Task: estimate the r2SCAN meta-GGA result for Cr on Al's site at the coherent twin boundary on (111) in Al (space group Fm-3m) (remark: this method missed its lab check; the reference site may not be converged).
Answer: change in the fault energy per 1% of sites (estimated for a dilute random solution) 4.9 mJ/m²

Task: estimate the r2SCAN meta-GGA result for Cu solute atom at an Ru lattice site near the I2 SF on (0001) of Ru (space group P63/mmc) (remark: this method missed its lab check; the reference site may not be converged).
Answer: change in the fault energy per 1% of sites (estimated for a dilute random solution) -19.7 mJ/m²

Q: What does r2SCAN meta-GGA give for Al on Cu's site at the intrinsic stacking fault on (111) in Cu (space group Fm-3m) (remark: this method missed its lab check)?
A: The change in the fault energy per 1% of sites (estimated for a dilute random solution) is -4.7 mJ/m².

Q: What does r2SCAN meta-GGA give for Ru solute atom at an Ag lattice site, coherent TB on (111), in Ag (space group Fm-3m) (remark: this method missed its lab check)?
A: The change in the fault energy per 1% of sites (estimated for a dilute random solution) is 2.7 mJ/m².

Task: estimate the r2SCAN meta-GGA result for Os on Ir's site at the intrinsic stacking fault on (111) in Ir (space group Fm-3m) (remark: this method missed its lab check).
Answer: change in the fault energy per 1% of sites (estimated for a dilute random solution) -7.4 mJ/m²

Task: estimate the r2SCAN (VASP) result for Cd on Au's site at the coherent twin boundary on (111) in Au (space group Fm-3m) (remark: this method missed its lab check).
Answer: change in the fault energy per 1% of sites (estimated for a dilute random solution) -0.8 mJ/m²

Q: What does r2SCAN meta-GGA give for substitutional Se on the Rh site at the (111) intrinsic stacking fault in Rh (space group Fm-3m) (remark: this method missed its lab check)?
A: The change in the fault energy per 1% of sites (estimated for a dilute random solution) is -9.2 mJ/m².

Task: estimate the r2SCAN meta-GGA result for S solute atom at an Pt lattice site, coherent TB on (111), in Pt (space group Fm-3m) (remark: this method missed its lab check; a lower structure may be missing).
Answer: change in the fault energy per 1% of sites (estimated for a dilute random solution) -8.5 mJ/m²